First-principles data

In2CuMnS4 in I-42m, No. 121, neutral vacant In site (Va_{In}), 32-atom host supercell, chemical potentials taken from the elemental phases
functional: DFT-HSE06
remark: doubtful: it includes the strain energy of another functional's geometry
formation energy: -2.0 eV

In2Ga3Al2Sb7 in Imm2, neutral Al interstitial, 28-atom cell, from the pure elements
functional: DFT-HSE06
remark: doubtful: it includes the strain energy of another functional's geometry
formation energy: 2.6 eV

6R-CaSi2, neutral H interstitial (H_{i}), silicon-rich, 24 atoms/cell
functional: PET-OMAD-S (machine-learned potential)
formation energy: 0.2 eV

CaIn2SnTe4 in P2/m, No. 10, neutral native Sn interstitial (Sn_{i}), 32-atom host supercell, chemical potentials taken from the elemental phases
functional: PET-MAD-S 1.6 (machine-learned potential)
formation energy: 1.1 eV

Co2Al2Ge in P-3m1, neutral Co interstitial, 30-atom cell, from the pure elements
functional: DFT-PBEsol
formation energy: -1.0 eV

CoIn8 in P31m, No. 157, neutral vacant In site (Va_{In}) (next to 9 In), indium-rich, 27 atoms/cell
functional: r²SCAN+rVV10
formation energy: 1.1 eV

Zr3Pd4Ge2Si2 in C2/m, No. 12, neutral Pd on the Ge site (Pd_{Ge}), 33-atom host supercell, chemical potentials taken from the elemental phases
functional: DFT-PBEsol
formation energy: 1.3 eV

BaAu3Si in I4mm, No. 107, neutral C interstitial (C_{i}), 25-atom host supercell, chemical potentials taken from the elemental phases
functional: DFT-r2SCAN
formation energy: 4.4 eV

CaY3Pt8 in P3m1, No. 156, neutral vacant Y site (Va_{Y}) (next to 12 Pt and 4 Y), 36-atom host supercell, chemical potentials taken from the elemental phases
functional: r²SCAN+rVV10+SOC
remark: doubtful: it includes the strain energy of another functional's geometry
formation energy: 2.8 eV

Zr2Mo3Si4 in P21/c, neutral Si vacancy (next to 5 Mo, 1 Si and 3 Zr), 36-atom cell, from the pure elements
functional: DFT-HSE06
remark: doubtful: it includes the strain energy of another functional's geometry
formation energy: 2.6 eV

Cu2ZnAlTe4 in I-42m, No. 121, neutral vacant Cu site (Va_{Cu}), 32-atom host supercell, chemical potentials taken from the elemental phases
functional: DFT-HSE06
remark: doubtful: it includes the strain energy of another functional's geometry
formation energy: 1.4 eV

Al5P4As in Cm, neutral F interstitial, 50-atom cell, from the pure elements
functional: DFT-HSE06
remark: doubtful: it includes the strain energy of another functional's geometry
formation energy: -1.7 eV

SrAl2As2 in R-3m, No. 166, neutral vacant Sr site (Va_{Sr}), 35-atom host supercell, chemical potentials taken from the elemental phases
functional: WC
remark: doubtful: it includes the strain energy of another functional's geometry
formation energy: 3.2 eV

Rb4KF5 in Immm, neutral F vacancy (site 2 of 3), 30-atom cell, from the pure elements
functional: DFT (LDA)
remark: doubtful: it includes the strain energy of another functional's geometry
formation energy: 6.6 eV

Ti4GeSb7 in Pm, No. 6, neutral vacant Ti site (Va_{Ti}) (site 3 of 4), 24-atom host supercell, chemical potentials taken from the elemental phases
functional: MACE-MPA-0 (machine-learned potential)
formation energy: 1.8 eV

AgCd2GaSe4 in Cm, neutral Se vacancy (next to 1 Ag and 3 Cd), 32-atom cell, from the pure elements
functional: r²SCAN+D3(BJ)
formation energy: 2.0 eV